Computed values

r2SCAN+SOC gives a (100)-oriented WU2 surface (I4/mmm) (5.1 Å thick) (remark: doubtful: it includes the strain energy of another functional's geometry) a surface energy γ of 2.44 J/m2. MACE-MPA-0 (machine-learned potential) gives Pt substituting for Ir in Ca2IrInN (P4/mmm) (1 in 6) an energy of substitution of -0.25 eV. BEEF-vdW predicts that Pb substituting for In in La7In (Fm-3m) (1 in 4) has an energy of substitution of -0.14 eV. r²SCAN gives InAu3Sb2 (I4/mmm) an atomic volume of 23.1 Å³ per atom. PET-OMat-S (machine-learned potential) predicts that Al substituting for Co in CoSn2 (I4/mcm) (1 in 8) has an energy of substitution of 0.46 eV. LDA gives the (110) surface of Ta2AuAl (P4/mmm) (8.1 Å film) an average DOS within approximately ±0.2 eV of the Fermi level of 0.584 states/eV per atom. r2SCAN+SOC predicts that a (001)-oriented Hf2Sc3N4 surface (C2/m) (20.2 Å thick) (remark: doubtful: it includes the strain energy of another functional's geometry) has a surface energy γ of 2.13 J/m2. GGA-PBEsol gives a (110)-oriented Mn2NbHf surface (Fm-3m) (8.7 Å thick) a surface energy γ of 2.61 J/m2. mBEEF predicts that Pt7PdW2Mo2 (Pmm2) (remark: doubtful: it includes the strain energy of another functional's geometry) has a mixing enthalpy with respect to Pmmn MoWPt4 and Pmmn MoWPd4 of -5.241 meV per atom. HSE predicts that a S dopant on a N site (S_N) (next to 4 In) in AlIn2NP2 (P1) (on 1 of 4 sublattice sites) (remark: doubtful: it includes the strain energy of another functional's geometry) has an energy of substitution of -1.62 eV. r²SCAN gives a (100)-oriented Ni2Co5Fe surface (I4/mmm) (8.7 Å thick) an electron work function of 4.48 eV. MACE-MPA-0 (machine-learned potential) predicts that InPdTi (P-62m) has an elastic stiffness coefficient c44 of 38.02 GPa, a Poisson's ratio ν_H in the Hill approximation of 0.350, an aggregate compressional wave velocity V_P of 4.381 km/s, a polycrystalline transverse sound velocity of 2.105 km/s and a Debye temperature Θ_D from the average sound velocity of 270.3 K. GGA-PBEsol predicts that a (110)-oriented CsCl-type USb surface (13.0 Å thick) has an electron work function of 3.84 eV. r²SCAN gives a (110)-oriented BeCN2 surface (I-42d) (13.6 Å thick) a CBM depth below vacuum of 2.09 eV. LDA gives Cu4NiCo5 (P3m1) (remark: doubtful: it includes the strain energy of another functional's geometry) a ΔE_f of 0.12 eV per atom. GGA-PBEsol gives AlZnAgTe3 (P1) an electron effective mass m* of 0.09 m_0. PET-OMat-S (machine-learned potential) predicts that the neutral B interstitial (B_i) in Al2Mo2Ti (P4/mbm) (supercell size: 30 atoms, reference: pure elements) has a formation enthalpy of -0.03 eV. rev-vdW-DF2 gives Cr3TiTe8 (R-3m) (remark: doubtful: differences from other cells or methods may come from unequal k-meshes, smearings or other settings) a spin polarization around the Fermi energy of 39.13 %. optB88-vdW gives Au substituting for Ir in Ca2Ir2GaAl (C2/c) (1 in 8) an average DOS within approximately ±0.4 eV of the Fermi level of 0.439 states/eV per atom. HSE gives the (11-20) surface of WC-type ZrSe (P-6m2) (21.2 Å film) a CBM depth below vacuum of 3.21 eV. r²SCAN predicts that a (10-10)-oriented In2Ti6O surface (P-3m1) (15.2 Å thick) has an average nearest-neighbor distance ⟨d_NN⟩ of 2.282 Å, a film thickness (nucleus to nucleus) of 13.81 Å and a minimum distance between any two atoms of 2.034 Å. In experiments on bulk RhTa (phase not stated), the band gap is 0 eV (a metal, no gap). HSE predicts that a (101)-oriented RhTa surface (P4/mmm) (4.6 Å thick) has a theoretical bandgap of 0.00 eV. HSE12 gives a (100)-oriented In7Pd2Ca surface (I4/mmm) (6.9 Å thick) an electron work function of 3.92 eV. r²SCAN gives a Mo dopant on a Cr site (Mo_Cr) in CrCu4Se4 (I-42m) (on 1 of 4 sublattice sites) an average DOS within approximately ±0.4 eV of the Fermi level of 0.370 states/eV per atom, a spin polarization around the Fermi energy of 81.54 %, a total spin moment per cell of 7.998 μB and a max. atomic spin moment m_s of 3.177 μB.